First-principles data

DFT-r2SCAN run on low-density a-InGaZnO4 (ρ = 5.24 g/cm³), O atom (bonded to 2 In and 1 Ga; 3.68 Å from the defect) at an O vacancy holding one H (charge -1; as H on metal; the missing O was bonded to 2 In and 2 Zn; nearest metals In at 1.5 Å, In at 2.1 Å, Zn at 2.5 Å, Zn at 2.6 Å and Ga at 3.9 Å) (remark: such values missed their lab check; a learned potential made the glass; metals trap two of the electrons, and in HSE06 such forms are almost never as stable as charge +1) finished: C_Q(¹⁷O) = 4.53 MHz, asymmetry ηQ of the quadrupole coupling tensor = 0.61